Computed values

compound, space group, system, functional, result
CuAu, P-3m1, constrained to the PtAu lattice, DFT-r2SCAN, basal-plane resistivity scaling figure of merit (ρ0λ) 7.255 10⁻¹⁶ Ω m²; ρ0λ along c 20.37 10⁻¹⁶ Ω m²
Sn3InO, Pm-3m, -1% biaxial strain in the (001) plane, SevenNet-l3i5 (machine-learned potential), volume per atom 23.1 Å³ per atom